CdInGaSe2Te2 (C2), at 2 GPa
functional: AK13
orientationally averaged electronic relative permittivity εr,∞: 6.637
mean long-wavelength refractive index: 2.576

cadmium hafnate (R3̄), in the CaHfO₃ lattice
functional: r²SCAN+D3(BJ)-ATM
orientationally averaged electronic relative permittivity εr,∞: 4.301
mean long-wavelength refractive index: 2.074
Δn (ne − no): -0.067

Cs2K2ZnBiP (R3m)
functional: DFT-PBEsol
remark: doubtful
orientationally averaged electronic relative permittivity εr,∞: 5.691
mean long-wavelength refractive index: 2.386

SrPb₅Te₆ (C2/m), (010) in-plane biaxial strain of +4.5%, no out-of-plane cell relaxation
functional: DFT-PBEsol
remark: doubtful
orientationally averaged electronic relative permittivity εr,∞: 19.20
mean long-wavelength refractive index: 4.381

Ga₇P₄As₃ (R3m)
functional: DFT-PBEsol
remark: doubtful
orientationally averaged electronic relative permittivity εr,∞: 11.83
mean long-wavelength refractive index: 3.439

ordered Al₀.₅Ga₀.₅PO₄ (Cm)
functional: EV93
orientationally averaged electronic relative permittivity εr,∞: 2.909
mean long-wavelength refractive index: 1.706

Al2S2Te (I41md)
functional: DFT-PBEsol
orientationally averaged electronic relative permittivity εr,∞: 5.976
mean long-wavelength refractive index: 2.445
Δn (ne − no): -0.060

SrGa2O4 (Fd-3m)
functional: DFT (r2SCAN)
orientationally averaged electronic relative permittivity εr,∞: 3.800
mean long-wavelength refractive index: 1.949
Δn (ne − no): 0.000

SrV₂PdS₈ (P3̄)
functional: SOGGA11
remark: doubtful
orientationally averaged electronic relative permittivity εr,∞: 15.41
mean long-wavelength refractive index: 3.926

Ba₂H₃Br (P3̄m1)
functional: DFT-PBEsol
orientationally averaged electronic relative permittivity εr,∞: 4.563
mean long-wavelength refractive index: 2.136
Δn (ne − no): -0.121

BaLuCuSe₃ (Cmcm)
functional: DFT-PBEsol
remark: doubtful
orientationally averaged electronic relative permittivity εr,∞: 8.011
mean long-wavelength refractive index: 2.830

CaWSe4 (I41/a)
functional: DFT (r2SCAN)
remark: doubtful
orientationally averaged electronic relative permittivity εr,∞: 7.603
mean long-wavelength refractive index: 2.757

BaCaBiAsO₆ (R3)
functional: SOGGA11
orientationally averaged electronic relative permittivity εr,∞: 5.397
mean long-wavelength refractive index: 2.323
Δn (ne − no): -0.102

LiNbIrGa (F4̄3m)
functional: DFT-PBEsol
remark: doubtful
orientationally averaged electronic relative permittivity εr,∞: 24.13
directionally averaged lattice thermal conductivity κL at room temperature: 19.98 W m⁻¹ K⁻¹
average κL at room temperature (isotopically pure): 20.56 W m⁻¹ K⁻¹
mean long-wavelength refractive index: 4.912

tantalum pentoxide (Cmmm), [001], [100] shear strain component = +3%
functional: PBEsol+D3(BJ)-ATM
orientationally averaged electronic relative permittivity εr,∞: 5.402
mean long-wavelength refractive index: 2.324
measured: unstrained Ta2O5 (phase not stated): electronic permittivity = 4.84 (refractive index squared), refractive index = 2.24 (single crystal, at 514.5 nm)

La3LuS4F4 (Imm2)
functional: DFT-PBEsol
orientationally averaged electronic relative permittivity εr,∞: 5.930
mean long-wavelength refractive index: 2.435

CsICl₆ (R3̄m)
functional: EV93
orientationally averaged electronic relative permittivity εr,∞: 3.454
mean long-wavelength refractive index: 1.858
Δn (ne − no): 0.106

Sr₂AlAsO₆ (Fm3̄m), under uniaxial strain of +2% in the [111] direction, other dimensions fixed
functional: DFT-PBEsol
remark: doubtful
orientationally averaged electronic relative permittivity εr,∞: 4.262
mean long-wavelength refractive index: 2.064

Zn2AsI (I-42d)
functional: DFT (r2SCAN)
orientationally averaged electronic relative permittivity εr,∞: 6.972
mean long-wavelength refractive index: 2.640

Mg4Se3Te (Cm), -0.5% uniaxial strain along [010]
functional: PBEsol+D3(BJ)-ATM
orientationally averaged electronic relative permittivity εr,∞: 5.027
mean long-wavelength refractive index: 2.242

ordered LaGaTe₀.₅Se₁.₅ (Pm)
functional: DFT-PBEsol
remark: doubtful
orientationally averaged electronic relative permittivity εr,∞: 15.47
mean long-wavelength refractive index: 3.934

Cs₂PoBrCl₅ (I4mm), +3% biaxial strain parallel to (100)
functional: DFT-PBEsol
orientationally averaged electronic relative permittivity εr,∞: 3.251
mean long-wavelength refractive index: 1.803
lowest q = 0 optical phonon frequency ν_opt (minus sign if imaginary): 13.01 1/cm

Rb₂Zn₂OSeS (Cm)
functional: GAM
orientationally averaged electronic relative permittivity εr,∞: 4.281
mean long-wavelength refractive index: 2.069

ordered In₀.₂Ga₀.₆Al₀.₂P (Cm)
functional: DFT (r2SCAN)
orientationally averaged electronic relative permittivity εr,∞: 9.020
mean long-wavelength refractive index: 3.003